Simulation summary

Formula & Symmetry & System & lab value & Method & Remark & Result \\
\hline
PrIrBr & P-3m1 & - & - & r2SCAN+rVV10 & - & E$_{exfol}$ 13.26 meV/Å² \\
post-perovskite NaIrO$_{3}$ & - & (011)-oriented surface & - & r2SCAN+rVV10 & - & surface formation energy 1.10 J m⁻² \\
Heusler LiPd$_{2}$Ge & - & neutral Pd vacancy & - & r2SCAN with the RPA's correction & - & RPA-corrected E$_{f}$(V_Pd) 1.12 eV \\
Ba3(PO4)2 & R-3m & - & density 5.25 g/cm³ & DFT-r2SCAN & - & volumetric mass density 5.23 g/cm^3; cohesive energy (E$_{coh}$) 5.87 eV per atom \\
Cu2HgSnTe3S & Cm & - & - & DFT-HSE06 & - & calculated minimum vertical gap between the valence and conduction bands 0.43 eV \\
La3 Rh1 Se2 & No. 139 & - & - & DFT-r2SCAN & - & net magnetic moment μ 0.00 μB/atom \\
Cl4 Ga1 Na1 & No. 19 & - & - & DFT-r2SCAN & - & E$_{form}$ -1.64 eV per atom \\
La7 O48 Pb1 Y24 & No. 148 & - & - & DFT-HSE06 & the magnetic order is undecided & net magnetic moment μ 0.01 μB/atom \\